First-principles data

compound, symmetry, system, method, density of electronic states g(E) within roughly 0.4 eV on either side of the Fermi level [states/eV per atom]
Hf-Al-Sn compound Hf5AlSn2, "C2/c, #15", "neutral aluminum monovacancy (VAl), supercell size: 32 atoms", PBEsol, 0.954
Ti-Ni compound Ti3Ni, "Pm-3n, #223", "hafnium at the titanium position (HfTi), on 1 of 24 sublattice sites", r2SCAN, 1.216